Calculated properties

Crystal; Space group; System; Functional; Result
Mo3Ni; Cmmm; -; HSEsol; theoretical E_gap 0.00 eV
Ti2PdAu; Fm-3m; on the lattice of Sc2PdAu; TM; net magnetic moment μ 0.57 Bohr magnetons per atom